formula	symmetry	theory	optical dielectric constant (real part, 633 nm)	imaginary relative permittivity (2nk) at 633 nm
SrNiAs	I41md	DFT (r2SCAN)	-3.8	9.0
V2AuN	R-3m	DFT (r2SCAN)	2.3	25
HfMnRu2	P4/mmm	DFT (r2SCAN)	6.2	21
Ni2AgZn9	P4/mmm	DFT (r2SCAN)	-9.1	18
Mg2Zn4Ga5	Immm	DFT (r2SCAN)	-37	28
ScSeS	P2_1	DFT (r2SCAN)	8.2	1.1
PtZn2Ga	C2/m	DFT (r2SCAN)	2.6	19
Sc6As2P3S	C2/m	DFT (r2SCAN)	9.9	11